Computed values

Compound, Space group, Case, Theory, Remark, Result
W2Mo5C7, P-6m2, -, DFT-PBEsol, -, E_f -0.23 eV per atom
CuGaCl2I2, P1, "Te substituting for Cl (site 1 of 2), 1 in 12", DD-r2SCANH, doubtful, computed largest eigenvalue gap in the neighborhood of the Fermi level 2.796 eV
Sc4HfN4, R-3m, -, HSE03, -, computed Eg 0.00 eV
SrHN (110) surface, Cmcm, 12.0 Å thick layer, HISS, -, electron affinity χ 1.22 eV